Computed values

compound	space group	theory	bulk elastic modulus [GPa]
AlLaPtAu	R3m	PET-MAD-S 1.6 (machine-learned potential)	93